Simulation summary

Formula	Symmetry	Theory	Orbital moments (spins along b, Ni) [μB]
FeCoNiPt	Pmmm, No. 47	r2SCAN + spin-orbit coupling	0.020